When SrCdOSe (space group P6₃mc, no. 186) (lattice fixed to that of BaCdOSe) is calculated with DFT-PBEsol (remark: doubtful), the static dielectric constant κ is 14.6.
We ran DFT (LDA) on Cs₃SbTe₃ (space group R3m, no. 160) and found that its average volume per atom is 42.3 Å³ per atom.
When CsNaCdS₂ (space group I4̄m2, no. 119) is calculated with r²SCAN-L, the formation energy is -1.14 eV atom⁻¹.
When ScIrSn (space group F4̄3m, no. 216) is calculated with DFT-HSE06, the average volume per atom is 21.1 Å³ per atom.
When BaLu2Ag3 (space group P4/mmm) is calculated with DFT-r2SCAN, the basal-plane ρ_e-ph at 300 K is 18.03 μΩ·cm, the e-ph resistivity at 300 K (I ∥ c) is 61.41 μΩ·cm, the λ_e-ph is 0.373 and the electron mean free path (EMFP) at 300 K is 6.631 nm.
We ran DFT-r2SCAN on NiSn₄ (space group I4/mmm, no. 139) (-2.4% biaxial strain parallel to (001)) (remark: without LO-TO splitting) and found that its highest-frequency Γ mode without LO–TO splitting is 186 1/cm.
We ran DFT-HSE06 on RhGe₂ (space group I4/mcm, no. 140) and found that its elastic tensor component C33 is 275.5 GPa, its elastic tensor component C44 is 31.24 GPa, its VRH Poisson's ratio is 0.344, its polycrystalline longitudinal sound velocity is 5.151 km/s, its S-wave velocity of the polycrystalline material is 2.512 km/s and its elastic-constant Debye temperature T_D is 337.3 K.
When Ag₂LaInSi (space group I4mm, no. 107) is calculated with DFT-PBEsol, the room-temperature resistivity is 17.8 μΩ·cm.
When Mg₅ZnTe₂SSe₃ (space group P1, no. 1) is calculated with DFT-PBEsol, the ε_∞ (isotropic average) is 5.436 and the directionally averaged long-wavelength refractive index is 2.332.
When Nb₂Pd₃ (space group Immm, no. 71) is calculated with WC, the density of states within about 0.2 eV of the Fermi energy is 0.724 states/eV per atom.
We ran DFT-r2SCAN on Rb₂Ag₂ThS₄ (space group C2/m, no. 12) and found that its average Rb-site bond length (11 nearest neighbors) is 3.601 angstrom.
When InGa₂N₃ (space group Imm2, no. 44) (2.5 GPa) is calculated with GFN1-xTB (tight binding), the average volume per atom is 13.8 Å³ per atom.